Calculated properties

Formula; Space group; Functional; Effective plasma frequency ωp from the DMFT optical spectral weight below 0.5 eV [eV]
Ti₄TaN₄; I4/m; r²SCAN+DMFT at 600 K with no U on the anions, paramagnetic, from the conductivity under 0.5 eV; 4.26